Simulation summary

- amorphous SiO2 surface bearing 4.1 OH groups per nm², reaction O-[C4H12NSi]* + AlMe3 → O-AlMe2* + [C4H12NSi]Me (AlMe3 = trimethylaluminium) at a full inhibitor layer of bis(dimethylamino)dimethylsilane (bound by SiMe2(NMe2)2 + H* → SiC4H12N* + C2H7N; 2.1 per nm²), less one molecule per cell,, supercell area 1.45 nm², p_gas = 10 Pa: transition-state theory on optB88-vdW//r²SCAN+rVV10 (remark: not checked against measurements; one patch of a glass that a learned potential made; the reference layer relaxed to a lower form; the slab has a lower form; with estimated vibrations) log10 of the net rate per site in s⁻¹ at 150 °C, for this reaction in the absence of competing ones -11.6, log10 of the net rate per site in s⁻¹ at 250 °C, for this reaction in the absence of competing ones -9.2, log10 of the net rate per site in s⁻¹ at 350 °C, for this reaction in the absence of competing ones -7.8